According to r²SCAN with spin–orbit coupling, triclinic LaAgSe2O8 (space group No. 2) has a valence spin splitting of 0.00 meV, a valence spin splitting coefficient α of 0.00 eV Å, a conduction spin splitting of 0.00 meV and a conduction spin splitting coefficient α of 0.00 eV Å.
According to r²SCAN with spin–orbit coupling, monoclinic Bi2TeO6 (space group No. 14) has a valence spin splitting of 0.00 meV, a valence spin splitting coefficient α of 0.00 eV Å, a conduction spin splitting of 0.00 meV and a conduction spin splitting coefficient α of 0.00 eV Å.
At the r²SCAN with spin–orbit coupling level, monoclinic Cu4GeS4 (space group No. 14) shows a valence spin splitting of 0.00 meV, a valence spin splitting coefficient α of 0.00 eV Å, a conduction spin splitting of 0.00 meV and a conduction spin splitting coefficient α of 0.00 eV Å.
According to r²SCAN with spin–orbit coupling, rhombohedral MoTeSe (space group No. 160) has a valence spin splitting of 0.00 meV and a conduction spin splitting of 28 meV.
According to r²SCAN with spin–orbit coupling, triclinic C15H15F2NO3 (space group No. 2) has a valence spin splitting of 0.00 meV, a valence spin splitting coefficient α of 0.00 eV Å, a conduction spin splitting of 0.00 meV and a conduction spin splitting coefficient α of 0.00 eV Å.
According to r²SCAN with spin–orbit coupling, rhombohedral InNaBr3 (space group No. 146) has a valence spin splitting of 8 meV, a conduction spin splitting of 0.00 meV and a conduction spin splitting coefficient α of 0.07 eV Å.
According to r²SCAN with spin–orbit coupling, triclinic C26H34Br4Ru2 (space group No. 2) has a valence spin splitting of 0.00 meV, a valence spin splitting coefficient α of 0.00 eV Å, a conduction spin splitting of 0.00 meV and a conduction spin splitting coefficient α of 0.00 eV Å.
At the r²SCAN with spin–orbit coupling level, NH4Br (space group P-43m) shows a valence spin splitting of 0.00 meV and a conduction spin splitting of 0.00 meV.
At the r²SCAN with spin–orbit coupling level, triclinic C16H11CdIN2O (space group No. 2) shows a valence spin splitting of 0.00 meV, a valence spin splitting coefficient α of 0.00 eV Å, a conduction spin splitting of 0.00 meV and a conduction spin splitting coefficient α of 0.00 eV Å.
At the r²SCAN with spin–orbit coupling level, monoclinic ThCu2Cs2Te4 (space group No. 12) shows a valence spin splitting of 0.00 meV, a valence spin splitting coefficient α of 0.00 eV Å, a conduction spin splitting of 0.00 meV and a conduction spin splitting coefficient α of 0.00 eV Å.
At the r²SCAN with spin–orbit coupling level, Rb4OICl (space group Cmcm) shows a valence spin splitting of 0.00 meV, a valence spin splitting coefficient α of 0.00 eV Å, a conduction spin splitting of 0.00 meV and a conduction spin splitting coefficient α of 0.00 eV Å.
According to r²SCAN with spin–orbit coupling, triclinic C15H12N2O4S (space group No. 2) has a valence spin splitting of 0.00 meV, a valence spin splitting coefficient α of 0.00 eV Å, a conduction spin splitting of 0.00 meV and a conduction spin splitting coefficient α of 0.00 eV Å.
According to r²SCAN with spin–orbit coupling, triclinic Ti2ZrO6 (space group No. 1) has a valence spin splitting of 0.00 meV and a conduction spin splitting of 3 meV.
At the r²SCAN with spin–orbit coupling level, rhombohedral PdMgF6 (space group No. 148) shows a valence spin splitting of 0.00 meV, a valence spin splitting coefficient α of 0.00 eV Å, a conduction spin splitting of 0.00 meV and a conduction spin splitting coefficient α of 0.00 eV Å.
At the r²SCAN with spin–orbit coupling level, trigonal HfTlLiCl6 (space group No. 163) shows a valence spin splitting of 0.00 meV, a valence spin splitting coefficient α of 0.00 eV Å, a conduction spin splitting of 0.00 meV and a conduction spin splitting coefficient α of 0.00 eV Å.
According to r²SCAN with spin–orbit coupling, orthorhombic Ca3P4 (space group No. 43) has a valence spin splitting of 0.00 meV and a conduction spin splitting of 0.00 meV.
At the r²SCAN with spin–orbit coupling level, Ra2PoSe2 (space group I4/mmm) shows a valence spin splitting of 0.00 meV, a valence spin splitting coefficient α of 0.00 eV Å, a conduction spin splitting of 0.00 meV and a conduction spin splitting coefficient α of 0.00 eV Å.
At the r²SCAN with spin–orbit coupling level, rhombohedral SrPH (space group No. 160) shows a valence spin splitting of 0.00 meV, a conduction spin splitting of 0.00 meV and a conduction spin splitting coefficient α of 0.05 eV Å.
According to r²SCAN with spin–orbit coupling, RaCl2 (space group Fm-3m) has a valence spin splitting of 0.00 meV, a valence spin splitting coefficient α of 0.00 eV Å, a conduction spin splitting of 0.00 meV and a conduction spin splitting coefficient α of 0.00 eV Å.
At the r²SCAN with spin–orbit coupling level, orthorhombic C5H7N3 (space group No. 19) shows a valence spin splitting of 0.00 meV and a conduction spin splitting of 0.00 meV.
According to r²SCAN with spin–orbit coupling, orthorhombic Al2RaS4 (space group No. 66) has a valence spin splitting of 0.00 meV, a valence spin splitting coefficient α of 0.00 eV Å, a conduction spin splitting of 0.00 meV and a conduction spin splitting coefficient α of 0.00 eV Å.
At the r²SCAN with spin–orbit coupling level, monoclinic AcO2H2I (space group No. 11) shows a valence spin splitting of 0.00 meV, a valence spin splitting coefficient α of 0.00 eV Å, a conduction spin splitting of 0.00 meV and a conduction spin splitting coefficient α of 0.00 eV Å.
According to r²SCAN with spin–orbit coupling, triclinic C12H8Ag3N3O7 (space group No. 2) has a valence spin splitting of 0.00 meV, a valence spin splitting coefficient α of 0.00 eV Å, a conduction spin splitting of 0.00 meV and a conduction spin splitting coefficient α of 0.00 eV Å.
According to r²SCAN with spin–orbit coupling, K2LiVO4 (space group C2/m) has a valence spin splitting of 0.00 meV, a valence spin splitting coefficient α of 0.00 eV Å, a conduction spin splitting of 0.00 meV and a conduction spin splitting coefficient α of 0.00 eV Å.